[HSE06@PBE] ZnSiS3 (space group Cc), (010) surface, 11.1 Å film: calculated lowest direct band-gap energy E_dir = 3.174 eV
[PBEsol] Si2CGe (space group Pmn21, #31), (100) facet, 6.9-Å-thick slab: E_vac − E_VBM = 4.8 eV
[PBE] Ti5Te4 (space group I4/m), neutral Ti-on-Te antisite, 27-atom cell: D(E) averaged from about 0.4 eV below to about 0.4 eV above EF = 0.970 states/eV per atom
[LDA] ordered NbAs0.5P0.5 (space group Imm2, #44) (remark: without LO-TO splitting): highest phonon wavenumber at q = 0 (without LO–TO splitting) = 383 cm⁻¹
[PBE] ordered PdTe0.25S1.75 (space group R3, #146) (remark: doubtful: the cell and its end members may not have kept one structure): mixing enthalpy with respect to Pa-3 PdTe2 and Pa-3 PdS2 = 27.41 meV atom⁻¹
[PBE] FeRh, (110) film, about 8 Å thick: net spin moment = 2.1 μB/atom
[r2SCAN] MoSSe (space group P-3m1, #164): calculated lowest direct band-gap energy E_dir = 1.702 eV
[PBE0] ordered Hf0.5Ti0.5SnS4 (space group C2/m, #12) (remark: doubtful: it includes the strain energy of another functional's geometry): mixing enthalpy with respect to Imma TiSnS4 and Imma HfSnS4 = 2.493 meV atom⁻¹